DFT results

1. PbNb2O2F8 in P-1: HSE06+BSE binding energy of the first direct exciton 2.753 eV, spectral position of the lowest-energy bright exciton 4.006 eV, n at 589 nm including e–h interaction 1.746
2. Sn₂H₂Cl₄ in No. 14, P = 1.5 GPa: HSE06+BSE binding energy of the first direct exciton 0.660 eV, spectral position of the lowest-energy bright exciton 3.644 eV, n at 589 nm including e–h interaction 2.201
3. C₁₀H₁₀O₄S₂ in No. 2: HSE06+BSE binding energy of the first direct exciton 1.336 eV, spectral position of the lowest-energy bright exciton 3.104 eV, n at 589 nm including e–h interaction 1.971
4. Na₅H₄F in No. 166, +1% equibiaxial strain in (0001): HSE06+BSE binding energy of the first direct exciton 0.977 eV, spectral position of the lowest-energy bright exciton 4.681 eV, n at 589 nm including e–h interaction 1.915
5. C₇H₅NO₅ in No. 2, +1.5% equibiaxial strain in (001): HSE06+BSE binding energy of the first direct exciton 2.900 eV, spectral position of the lowest-energy bright exciton 2.518 eV
6. CSe₂ in No. 205, P = 2 GPa: G0W0+BSE binding energy of the first direct exciton 1.037 eV, spectral position of the lowest-energy bright exciton 2.860 eV, n at 589 nm including e–h interaction 2.366
7. Cs₂HfF₄Br₂ in No. 12, under biaxial strain of +3% in the (001) plane, other dimensions fixed: HSE06+BSE binding energy of the first direct exciton 1.990 eV, spectral position of the lowest-energy bright exciton 4.538 eV, n at 589 nm including e–h interaction 1.695
8. Li4HF3 in Pm-3m, -0.75% uniaxial strain along [111]: HSE06+BSE binding energy of the first direct exciton 1.668 eV, spectral position of the lowest-energy bright exciton 6.994 eV, n at 589 nm including e–h interaction 1.597
9. Rb₂CaBr₄ in No. 139: G0W0+BSE binding energy of the first direct exciton 0.869 eV, spectral position of the lowest-energy bright exciton 5.918 eV, n at 589 nm including e–h interaction 1.707
10. SeOCl₂ in No. 29: HSE06+BSE binding energy of the first direct exciton 2.097 eV, spectral position of the lowest-energy bright exciton 3.302 eV
11. C₂ClNO in No. 2, P = 1 GPa: HSE06+BSE binding energy of the first direct exciton 3.678 eV, spectral position of the lowest-energy bright exciton 3.612 eV
12. ZnSiO3 in Amm2, on the lattice of ZnGeO3: G0W0+BSE binding energy of the first direct exciton 0.828 eV, n at 589 nm including e–h interaction 1.645; vs measured: unstrained ZnSiO3 (amorphous): refractive index = 1.65 (at 589 nm)